Computed values

According to MS0, La2Pd2Sn(100) surface in P4/mbm (11.7-Å-thick slab) (remark: doubtful: it includes the strain energy of another functional's geometry) has a surface energy of 1.1 J/m2.
According to PET-MAD-S 1.6 (machine-learned potential), La2AlSi in P2_1/m has a shear modulus (Hill average) of 13.36 GPa, a Young's modulus (Hill average) of 36.80 GPa, a Poisson's ratio (Hill average) of 0.377, a longitudinal speed of sound in a polycrystal of 3.674 km/s, a transverse speed of sound in a polycrystal of 1.630 km/s and an elastic Debye temperature of 181.5 K.
According to PBEsol, AuCrTe2(11-20) surface in R-3m (3.9-Å-thick slab) has a surface energy of 0.4 J/m2.
At the r2SCAN level, a neutral interstitial H atom in Mg3AlB8 in P6/mmm (relative to the pure elements, supercell of 48 atoms) shows a formation energy of 0.8 eV.
According to SOGGA11, Ba2AuP in I4/mmm has a volume of 31 Å³/atom.
At the r2SCAN+SOC level, SrRhGa3(100) surface in I4mm (6.5-Å-thick slab) shows a density of states within about 0.2 eV of the Fermi level of 0.630 states/eV per atom.
At the PET-OMat-S (machine-learned potential) level, Sc2Co2Zn(100) surface in Immm (11.8-Å-thick slab) shows a surface energy of 1.5 J/m2.
According to optPBE-vdW, a neutral F vacancy (site 1 of 3) in AgRhF5 in C2/c (28-atom cell, from the pure elements) (remark: doubtful: it includes the strain energy of another functional's geometry) has a formation energy of 2.9 eV.
At the r2SCAN level, the (010) surface of TlSbO4 in Cmmm (10.8 Å film) shows an electron affinity of 6.9 eV.
At the r2SCAN+D3(BJ)-ATM level, neutral In on the P site (site 1 of 2) in ordered In0.75Al0.25P0.75As0.25 in Cm (supercell of 32 atoms) (remark: doubtful: the moment doesn't fit the electron count, so bands are partly filled on this k-mesh) shows a net spin moment of the cell of 1.333 μB and a largest spin moment on one atom of 0.165 μB.
At the HSE06 level, Sc2Pt7RhIn6 in Pm (remark: doubtful: the cell and its end members may not have kept one structure) shows an energy of mixing from ScRh4In3 and ScPt4In3 in the R-3m structure of 8.429 meV/atom.
According to GFN1-xTB (tight binding), HfSi3Ge3C7 in Cm (remark: doubtful) has a hole mass (harmonic mean over directions) of 4.492 m_e.
According to WC, neutral C on the N site in a sheet of CuC4N2H4Cl2 (supercell of 26 atoms) has an ionization energy of 5.5 eV.
At the HLE16 level, ordered W0.25Mo0.75SeTe in Cm shows a calculated band gap of 1.1 eV.
At the HSE12s level, the (100) surface of Ni8P in I4/mmm (10.9 Å film) (remark: doubtful: the cells may be in different spin or electronic states, so their differences needn't come from the stated change) shows a density of states within about 0.2 eV of the Fermi level of 0.197 states/eV per atom, a spin polarisation near the Fermi level of 22.58 % and a largest spin moment on one atom of 1.000 μB.
At the PET-OMat-S (machine-learned potential) level, KRuS3 in R-3m shows an elastic constant C44 of 2.92 GPa, a Poisson's ratio (Hill average) of 0.322, a longitudinal speed of sound in a polycrystal of 3.336 km/s, a transverse speed of sound in a polycrystal of 1.710 km/s and an elastic Debye temperature of 198.1 K.